{"formula": "(101) face of alpha-cristobalite SiO₂ carrying 4.9 hydroxyls per square nanometre as single silanols", "case": "surface O atom (bonded to Si, and to Hf of the adsorbate; 0.3 Å below the adsorbate-free surface's top heavy atom) beside the adsorbed product of the step O-Hf(C5H5)(NMe2)2* + H2O2 → O-Hf(C5H5)(NMe2)(OOH)* + HNMe2 (earlier: HfCp(NMe2)3 binds at O-H and loses NMe2 as HNMe2), surface coverage 0.61 nm⁻²", "xc": "HSE06 ΔSCF on r2SCAN+rVV10 geometries", "remark": "its lab check passed, but had no case like this; the product may have lower forms", "O 1s binding energy (referenced to the vacuum level of the adsorbate-free surface, calibrated to one measured line) [eV]": 536.41, "O 1s relative binding energy (substrate line set to zero) [eV]": -1.54}
{"formula": "clean Si(100)-p(2×2) surface with asymmetric dimers", "case": "O atom (bonded to H and C, and to Si of the surface) of intact adsorbed EtOH, surface coverage 0.85 nm⁻²", "xc": "PBEsol ΔSCF on r2SCAN+rVV10 geometries", "O 1s binding energy (referenced to the vacuum level of the adsorbate-free surface, calibrated to one measured line) [eV]": 539.78}
{"formula": "bare a-InGaZnO₄", "case": "surface O atom (bonded to Ga and In, and to Zn of the adsorbate; 1.1 Å below the adsorbate-free surface's top heavy atom; one of 2 alike) beside reacted ZnMe2 (split into CH3Zn (on O) and CH3 (on In)), surface coverage 0.86 nm⁻²", "xc": "PBEsol ΔSCF on r2SCAN+rVV10 geometries", "remark": "its lab check passed, but had no case like this; one small patch, and a learned potential made the glass; other products may be lower", "O 1s binding energy (referenced to the vacuum level of the adsorbate-free surface, calibrated to one measured line) [eV]": 536.12, "O 1s relative binding energy (substrate line set to zero) [eV]": 0.03}
{"formula": "hydroxylated α-Al2O3(0001), with 15.3 bridging OH per nm²", "case": "surface O atom (bonded to 2 Al, and to Al of the adsorbate; level with the adsorbate-free surface's top heavy atom; one of 3 alike) beside the adsorbed product of the step O-H* + (O)2AlCl* → (O)3Al* + HCl (earlier: AlCl3 monomer binds at O-H and loses Cl as HCl, then the grafted group loses Cl as HCl to another O-H), coverage 0.73 per nm²", "xc": "PBEsol ΔSCF on r2SCAN+rVV10 geometries", "remark": "its lab check passed, but had no case like this; the product may have lower forms", "O 1s binding energy (referenced to the vacuum level of the adsorbate-free surface, calibrated to one measured line) [eV]": 534.10, "O 1s relative binding energy (substrate line set to zero) [eV]": -0.24}
{"formula": "hydroxylated m-HfO₂(-111) slab with 2.3 singly coordinated and 2.3 bridge-bonded OH groups per nm² of surface", "case": "O atom (bonded to C; accepting an H bond from O; one of 2 alike) of intact adsorbed Mo(CO)6, surface coverage 0.76 nm⁻²", "xc": "HSE06 ΔSCF on r2SCAN+rVV10 geometries", "remark": "its lab check passed, but had no case like this; a bond of the surface opens", "O 1s binding energy (referenced to the vacuum level of the adsorbate-free surface, calibrated to one measured line) [eV]": 538.41, "O 1s relative binding energy (substrate line set to zero) [eV]": 3.21}
{"formula": "Mo(110), with half a layer of O in threefold hollows (2×1)", "case": "O atom (bonded to C) of intact adsorbed tricarbonyl(1,3-cyclohexadiene)ruthenium, coverage 0.89 per nm²", "xc": "r2SCAN ΔSCF on r2SCAN+rVV10 geometries", "remark": "its lab check passed, but had no case like this; at best metastable, as a reacted form is lower", "O 1s BE (vs. E_F, one-point calibration to experiment) [eV]": 532.95}